Calculated properties

regular Si-Si bond with added H and F near the interface of SiO2 on Si(001) (model 3), depth in Si = 1.6 Å, relative to interface 1; HISS (remark: one site in one model; one charge is only metastable; the defect moves or rebonds away from this site; its depth differs with its charge; the same calculation in HSE06 missed its lab check); transition level above valence band of Si (+1/0) -0.13 eV